Calculated properties

Crystal & Symmetry & Functional & Zone efficiency of a planar lens at 532 nm [%] \\
\hline
Al4Si4C7 & P-3m1 & Meep, on r2SCAN with the gap of HSE06 & 68 \\
BaCaMgTe3 & Pnma & Meep, on r2SCAN with the gap of HSE06 & 69 \\
GeS2 & I-42d & Meep, on r2SCAN with the gap of HSE06 & 56 \\